Computed values

Compound  Case  Theory  Remark  Result
thermal ALD of molybdenum films on Mo(321) from Mo(C6H6)2, with O2 as the second reactant  doses: 10 Pa for 2 s then 100 Pa for 10 s, with 5 s purges  a mean-field microkinetic model on RPBE//rev-vdW-DF2 (worse than guessing on published processes)  this model missed its lab check; every site acts as a step edge in the model; the precursor already loosens a ligand as it lands; the model has no sink for the precursor's carbon, so any that stays limits growth; saturation is unsure, as dense layers rebuild the surface; no growth of Mo, with solid Mo4O11 favoured; that may be false, as this functional puts deposition too far uphill  net areal density of Mo atoms added per cycle at 100 °C 0.00 atoms/nm²
thermal ALD cycle MoCl5 → purge → SiH4 → purge → H2 → purge for MoSi2 on Si-terminated MoSi2(112) of the tetragonal phase  doses: 10 Pa for 2 s then 100 Pa for 10 s then 100 Pa for 10 s, with 5 s purges  a mean-field microkinetic model on rev-vdW-DF2 (worse than guessing on published processes)  this model missed its lab check; some by-products' volatility is assumed; saturation is unsure, as dense layers rebuild the surface; no growth of MoSi2, with solid MoCl2 favoured; that may be false, as this functional puts deposition too far uphill; not yet steady  net areal density of Mo atoms added per cycle at 100 °C 0.00 atoms/nm²; net areal density of Si atoms added per cycle at 100 °C -0.013 atoms/nm²